a-SiO₂ slab with 4.1 surface OH per nm², Mo(CO)6 adsorbed on a full inhibitor layer of acetic acid (bound by AcOH + OH* → C2H3O2* + H2O; 3.4 per nm²), 1.45 nm² cell
functional: ωB97M-V//r²SCAN+rVV10
remark: not checked against measurements; one patch of a glass that a learned potential made; the slab has a lower form
molecular adsorption energy (negative if bound): -0.75 eV